First-principles data

According to TASK, a regular Si-Si bond with added F near the interface of SiO2 on Si(001) (0.2 Å from interface 2 on the amorphous SiO₂ side) (remark: one site in one model; shallow levels aren't counted; the passivant doesn't stay bonded at the defect) has a q(EF = E_VBM), Si of 1 e and a q(EF = EC), Si of -1 e.

At the HSE06 level, an N dangling bond (backed by two Si) near the interface of Si3N4 on Si(001) (0.4 Å into the amorphous Si3N4 from interface 1) (remark: one site in one model; shallow levels aren't counted; the defect moves or rebonds away from this site) shows a q(EF = E_VBM), Si of 1 e and a q(EF = EC), Si of -1 e.

At the HSE06 level, H interstitial close to the Si(001)/Al₂O₃ interface (0.2 Å into the Si from interface 2, the lower (001) face of Si against Al2O3, bonded to 1 O at charge +1, bonded to 1 Si at charge -1) (remark: one site in one model; shallow levels aren't counted; its depth differs with its charge) shows a q(EF = E_VBM), Si of 1 e and a q(EF = EC), Si of -1 e.

According to HSE06, interstitial H near the interface of HfO2/SiO2 on Si(001) (1.6 Å into the amorphous SiO2 from interface 1, the upper (001) face of Si against SiO2, bonded to 1 Si at charge +1, bonded to 1 Si at charge -1) (remark: one site in one model; shallow levels aren't counted; probably a metastable form) has a q(EF = E_VBM), Si of 1 e and a q(EF = EC), Si of -1 e.

At the TASK level, a Si dangling bond (backed by three Si, a centre of the Pb family) with added S near the interface of Si(001)/Si₄O₅N₂ interface (0.9 Å from interface 1 on the Si side) (remark: one site in one model; shallow levels aren't counted; a lower structure may be missing; the passivant also bonds to other atoms; a nearby site is lower; a lower state of another sort isn't counted; includes a wider rearrangement of the stack) shows a q(EF = E_VBM), Si of 1 e and a q(EF = EC), Si of -1 e.

According to r2SCAN, interstitial H near the interfaces of the Hf₀.₅Zr₀.₅O₂/SiO₂ stack on Si(001) (1.4 Å into the amorphous Hf0.5Zr0.5O2 from interface 3, the second interface of SiO2 with Hf0.5Zr0.5O2, bonded to 1 O at charge +1, bonded to 2 Hf + 1 Zr at charge -1) (remark: one site in one model; shallow levels aren't counted; includes a wider rearrangement of the stack; its depth differs with its charge) has a q(EF = E_VBM), Si of 1 e and a q(EF = EC), Si of -1 e.

According to r2SCAN, interstitial H near the interfaces of the ZrO₂/SiO₂ stack on Si(001) (1.7 Å into the amorphous SiO2 from interface 1, the upper (001) face of Si against SiO2, bonded to 1 O at charge +1, bonded to 1 Si at charge -1) (remark: one site in one model; shallow levels aren't counted; probably a metastable form; its depth differs with its charge) has a q(EF = E_VBM), Si of 1 e and a q(EF = EC), Si of -1 e.